According to rev-vdW-DF2, tetragonal ordered CuCrP$_{0.5}$As$_{0.5}$ (P4mm) ([110], [001] shear strain component = +5.4%) has a net magnetization of 0.0 μ_B/atom. According to MACE-MPA-0 (machine-learned potential), monoclinic As$_{3}$Ga$_{2}$In$_{4}$P$_{3}$ (Cm) (under uniaxial strain of -0.75% in the [001] direction) has a volume per atom of 26 Å³/atom. At the PBE level, monoclinic GeNi$_{3}$PdSi$_{3}$ (Pm) (at the lattice parameters of Pt$_{3}$PdGeSi$_{3}$) shows a density of states within about 0.2 eV of the Fermi energy of 0.323 states/eV per atom. At the PBEsol level, trigonal ordered CuGa$_{0.5}$In$_{0.5}$O$_{2}$ (P-3m1) shows an electron effective mass m* of 0.46 m0.